Computed values

CrFe3Ir4 (I4/mmm)
functional: GGA-PBEsol
remark: doubtful
elastic constant C13: 166.4 GPa
elastic constant C33: 415.5 GPa
elastic constant C44: 207.2 GPa
maximum local spin moment: 2.156 μ_B
isotropic Poisson ratio (VRH): 0.220
polycrystalline longitudinal sound velocity: 5.418 km s⁻¹

RbNaMg2P2 (P4mm, No. 99)
functional: Hartree-Fock
elastic constant C13: 10.53 GPa
elastic constant C33: 25.53 GPa
elastic constant C44: 9.17 GPa
isotropic Poisson ratio (VRH): 0.214